Simulation summary

Task: estimate the PET-MAD-S 1.6 (machine-learned potential) result for HfZrTi6N8 (space group P2/m).
Answer: bulk modulus 243 GPa

Q: What does rSCAN give for Al1 Ga1 N2(112̄0) (space group No. 166) (slab thickness = 8.8 Å) (remark: doubtful: it includes the strain energy of another functional's geometry)?
A: The surface energy is 2.72 J/m².

Task: estimate the r2SCAN+D3(BJ) result for a two-dimensional (2D) nanosheet of S1 Se1 Sn1 (space group No. 10) (2-layer).
Answer: ionization energy 6.41 eV

Task: estimate the r2SCAN result for Al1 As2 B1 (space group No. 160).
Answer: computed smallest direct gap 0.711 eV

Q: What does SCAN give for C2 Na2 Pt1(112̄0) (space group No. 164) (slab thickness = 9.1 Å) (remark: doubtful: it includes the strain energy of another functional's geometry)?
A: The surface energy is 0.51 J/m².

Q: What does HSE06 give for Nb1 Se4 V1 (space group No. 14)?
A: The magnetic moment is 0.33 μB per atom.

Task: estimate the HSE06 result for Ge2 Se1 Sn1 Te2(112̄0) (space group No. 156) (slab thickness = 6.2 Å).
Answer: ionization energy 4.75 eV

Q: What does PBE give for Cd1 Hg2 S3 (space group No. 156)?
A: The volume is 26.7 Å³ per atom.

Task: estimate the PBEsol result for a neutral In-on-As antisite (next to 2 Ga and 2 In) in In2GaAsSb2 (space group Pm) (24-atom cell) (remark: doubtful).
Answer: net spin moment of the cell 0.202 μB and largest spin moment on one atom 0.045 μB

Task: estimate the PBE result for rock-salt strontia.
Answer: formation energy -2.71 eV per atom
In the lab, it shows a formation enthalpy of -592 kJ/mol, or -3.068 eV/atom (NaCl type, 298 K).

Q: What does vdW-DF give for the (100) surface of CoNi6 (space group C2/m) (5.0 Å film)?
A: The computed band gap is 0.00 eV.

Q: What does PBE give for Br2 Cl1 La1 (space group No. 6) (remark: doubtful: it includes the strain energy of another functional's geometry)?
A: The formation energy is -2.22 eV per atom.

Q: What does PBE give for a neutral silicon vacancy defect (next to 4 Si) in Ge1 Si7 (space group No. 215) (32-atom host supercell)?
A: The mean outward shift of the defect site's first shell of neighbours is -0.292 Å and the largest shift of a host atom is 0.449 Å.

Task: estimate the MACE-MPA-0 (machine-learned potential) result for Nb2MnSi6 (space group C222).
Answer: shear modulus (Hill average) 129.4 GPa and Young's modulus (Hill average) 314.9 GPa

Task: estimate the PBE result for Al4 Cu3(100) (space group No. 12) (slab thickness = 13.1 Å).
Answer: mean distance to the nearest neighbour 2.588 Å, distance between the film's outermost nuclei 12.41 Å and shortest distance between two atoms 2.525 Å

Task: estimate the r2SCAN result for W substituting for Mo in Mo (space group Im-3m) (12.5% W).
Answer: lattice constant a 3.153 Å, mean distance from the doped site to its 8 nearest neighbours 2.730 Å and change in volume per atom 0.104 %